First-principles data

formula & space group & theory & density [g/cc] & energy relative to competing phases [meV atom⁻¹] & crystal binding energy relative to isolated atoms [eV atom⁻¹] & density of states at the Fermi energy [per eV per atom] \\
\hline
RaAg & Pm-3m & r²SCAN & 7.47 & 70 & 2.30 & 1.03 \\